Simulation summary

monoclinic ordered LiGeTa$_{0.5}$Nb$_{0.5}$O$_5$ (P2$_1$/m) by DFT-PBEsol (remark: doubtful: it includes the strain energy of another functional's geometry) → enthalpy of mixing ΔH$_{mix}$ from the Pnma end members LiGeNbO$_5$ and LiGeTaO$_5$ 0.926 meV atom⁻¹